Computed values

2H-WS2 (P63/mmc), chlorine–molybdenum defect pair (Cl_S–Mo_W), 2H polytype, at the measured lattice, charge +1, atom: Cl with 1 Mo at 2.46 Å, 2 W at 2.46 Å and 7 S at 3.16 to 3.18 Å, part of the defect / PBEsol ΔSCF on r²SCAN geometries (remark: such values missed their lab check, which had only other elements) / ΔEB(Cl 2p) relative to Cl_S (q = +1): -0.10 eV